Simulation summary

| Formula | System | Functional | Remark | Result |
|---|---|---|---|---|
| decomposition of surface-bound HCHO to surface-bound HCO and H on Ru(0001) with 2.9 coadsorbed CH2CHCH2 per nm² | supercell area of 1.02 nm² | RPBE//rev-vdW-DF2 | an adsorbed state may be short-lived | activation energy of the reverse reaction from the separately adsorbed products 0.43 eV |
| Si3H8* → SiH3SiH2* + SiH3* on tetragonal MoSi2(112) (Si-terminated) with 8.1 Cl/nm² preadsorbed | supercell area of 1.24 nm² | r2SCAN+rVV10//rev-vdW-DF2 | the same calculation in rev-vdW-DF2 missed its lab check on clean surfaces' barriers; the surface itself rearranges; the layer rearranges into a higher form than its reference, and a lower one may exist; the layer has a lower arrangement that the search missed; may include a further rebuilding of the surface; DFT didn't follow the whole path | activation energy of the reverse reaction from the separately adsorbed products 2.08 eV |
| dissociation of adsorbed SiH2Cl2 into adsorbed SiH2Cl and Cl on the Br-covered, Si-terminated NbSi2(10-12) surface (6.5 Br nm⁻²) | supercell area of 1.53 nm² | r2SCAN+rVV10//rev-vdW-DF2 | the same calculation in rev-vdW-DF2 missed its lab check on clean surfaces' barriers; the surface itself rearranges; the layer rearranges into a higher form than its reference, and a lower one may exist; only an estimate, as no saddle converged | activation energy of the reverse reaction from the separately adsorbed products 0.83 eV; apparent activation energy relative to the gas-phase reactant 1.02 eV |
| SiH2Cl2* dissociation into SiHCl2* and H* on the Si-terminated (112) surface of tetragonal WSi2 with 14.5 preadsorbed O atoms per nm² | supercell area of 1.24 nm² | RPBE//rev-vdW-DF2 | the surface itself rearranges; the layer rearranges into a higher form than its reference, and a lower one may exist; an adsorbed state may be short-lived; the layer rearranges into a lower form than its reference; the layer has a lower arrangement that the search missed; the barrier may be too high, as the path starts above the reactants' lowest state; may include a further rebuilding of the surface | activation energy of the reverse reaction from the separately adsorbed products 1.87 eV |